Computed values

- In<sub>2</sub>MoHf<sub>5</sub> [I4/mmm, No. 139]: r²SCAN g(E<sub>F</sub>) 0.64 per eV per atom
- Ir<sub>4</sub>CaP<sub>3</sub> [P4/mmm, No. 123]: r²SCAN g(E<sub>F</sub>) 0.21 per eV per atom
- Sc2Pt3Si5 [Ibam]: r²SCAN g(E<sub>F</sub>) 0.26 per eV per atom
- Ga<sub>9</sub>Rh<sub>2</sub> [Pc, No. 7]: r²SCAN g(E<sub>F</sub>) 0.22 per eV per atom
- Zr<sub>3</sub>O [R32, No. 155]: r²SCAN g(E<sub>F</sub>) 0.37 per eV per atom
- Mg<sub>4</sub>SrSi<sub>2</sub> [P4<sub>2</sub>/mnm, No. 136]: r²SCAN g(E<sub>F</sub>) 0.33 per eV per atom
- Co<sub>4</sub>MoTa [P-3m1, No. 164]: r²SCAN g(E<sub>F</sub>) 0.97 per eV per atom
- NiTa<sub>2</sub>B<sub>2</sub> [Immm, No. 71]: r²SCAN g(E<sub>F</sub>) 0.42 per eV per atom
- Ag<sub>2</sub>SrNaTe<sub>4</sub> [I4mm, No. 107]: r²SCAN+rVV10 g(E<sub>F</sub>) 0.20 per eV per atom
- Au<sub>6</sub>HfMg<sub>5</sub> [Immm, No. 71]: r²SCAN g(E<sub>F</sub>) 0.34 per eV per atom
- IrMg [Cmmm, No. 65]: r²SCAN g(E<sub>F</sub>) 0.28 per eV per atom
- GaNb<sub>4</sub>C<sub>2</sub>N [P-6m2, No. 187]: r²SCAN g(E<sub>F</sub>) 0.43 per eV per atom
- SnAu<sub>6</sub>La<sub>2</sub> [P-3m1, No. 164]: r²SCAN g(E<sub>F</sub>) 0.41 per eV per atom
- PaNiBaSe<sub>4</sub> [P2<sub>1</sub>/m, No. 11]: r²SCAN+rVV10 g(E<sub>F</sub>) 0.25 per eV per atom
- Sn<sub>2</sub>La<sub>5</sub>O<sub>12</sub> [C2/m, No. 12]: r²SCAN g(E<sub>F</sub>) 0.52 per eV per atom
- AuYSr [P4/nmm, No. 129]: r²SCAN g(E<sub>F</sub>) 1.27 per eV per atom
- SrNiSn2 [Pnma]: r²SCAN g(E<sub>F</sub>) 0.41 per eV per atom
- PdRhZr<sub>4</sub> [Cmmm, No. 65]: r²SCAN g(E<sub>F</sub>) 0.64 per eV per atom
- Pt<sub>5</sub>Ir<sub>4</sub>Rh<sub>4</sub> [I4/m, No. 87]: r²SCAN g(E<sub>F</sub>) 1.24 per eV per atom
- CrMnCoGa [F-43m]: r²SCAN g(E<sub>F</sub>) 0.35 per eV per atom
- Au<sub>3</sub>LaTe<sub>3</sub> [R-3, No. 148]: r²SCAN+rVV10 g(E<sub>F</sub>) 0.023 per eV per atom
- GaIr<sub>2</sub>Ca<sub>2</sub> [C2/c, No. 15]: r²SCAN g(E<sub>F</sub>) 0.52 per eV per atom
- Au<sub>7</sub>Pt<sub>5</sub>Ba [Imm2, No. 44]: r²SCAN g(E<sub>F</sub>) 0.45 per eV per atom
- triiron aluminide [Fm-3m, No. 225]: r²SCAN g(E<sub>F</sub>) 1.13 per eV per atom
- Sn<sub>2</sub>PtRh<sub>3</sub> [Pmc2<sub>1</sub>, No. 26]: r²SCAN g(E<sub>F</sub>) 0.59 per eV per atom
- Sc<sub>5</sub>P<sub>4</sub>O [I4, No. 79]: r²SCAN g(E<sub>F</sub>) 0.20 per eV per atom
- La3Ga2Ge4 [C2/m]: r²SCAN g(E<sub>F</sub>) 0.38 per eV per atom
- Ga<sub>3</sub>PdSc<sub>3</sub>Ge<sub>2</sub> [P-62m, No. 189]: r²SCAN g(E<sub>F</sub>) 0.40 per eV per atom
- Ti3Co2Zn3 [P-62m]: r²SCAN g(E<sub>F</sub>) 0.53 per eV per atom
- GaTh [Pnma, No. 62]: r²SCAN g(E<sub>F</sub>) 0.72 per eV per atom
- Au<sub>8</sub>Ge<sub>2</sub>Bi [C2/m, No. 12]: r²SCAN g(E<sub>F</sub>) 0.36 per eV per atom
- AlGa<sub>5</sub>Ag<sub>6</sub> [C2/m, No. 12]: r²SCAN g(E<sub>F</sub>) 0.31 per eV per atom